AsCaPd<sub>2</sub>Si [I4mm] was studied in LDA, where its density of states within about 0.2 eV of the Fermi energy equals 0.487 states/eV per atom.